Computed values

At the r2SCAN+D3(BJ) level, titanium(IV) selenide [R-3m] shows a bulk modulus B0 of 37 GPa.

According to EAM (force field), Fe3PtNi4 [C2/m] (biaxially strained by -4.5% in the (010) plane, cell otherwise fixed) has an elastic strain energy of 58.46 meV/atom and an average of the two in-plane principal stresses (tension taken as positive) of -20.75 GPa.

According to GW (G0W0@r2SCAN), GaBN2 [P-6m2] (under an applied pressure of 2 GPa) has a calculated E_gap of 2.60 eV.

According to PET-OMat-S (machine-learned potential), Mg12Zn2In3Ga [P-6] (biaxial ε∥ = +3%, (10-10) plane) has an elastic strain energy of 8.475 meV/atom and an average of the two in-plane principal stresses (tension taken as positive) of 1.980 GPa.

According to v2-sregTM, barium metatantalate [C2/m] has a harmonic average of the effective mass of holes over crystal directions of 1.378 m_e.

At the MACE-MPA-0 (machine-learned potential) level, La2PdCuO6 [R-3] (+3% biaxial strain in the (0001) plane) shows a volume of 12.9 Å3/atom.

According to rev-vdW-DF2, TiMoS4 [P-6m2] (+1% biaxial strain in the (0001) plane) has a volume of 18.6 Å3/atom.

At the PBEsol level, CrBi4Te7 [C2/m] shows a density of states N(E) averaged over approximately EF ± 0.4 eV of 0.279 states/eV per atom, a spin polarization near the Fermi level of 48.59 % and a max. atomic spin moment ms of 3.512 μB.

According to MVS, TlLiIrCl6 [P312] has a calculated E_gap of 0.00 eV.

According to HSE06, KHCl2 [I4/mcm] has an electron band mass of 0.41 m_e.

According to LDA (VWN), TiFe4Ir [F-43m] (moments aligned in the same direction) has a total magnetic moment per atom of 1.00 μ_B/atom.

According to r2SCAN, BaLa2MgS5 [I4/mcm] (uniaxially strained by +2% along [110], zero transverse strain) has a harmonic average of the effective mass of holes over crystal directions of 0.767 m_e, an elastic strain energy of 3.034 meV/atom and a uniaxial stress (tension positive) of 2.005 GPa.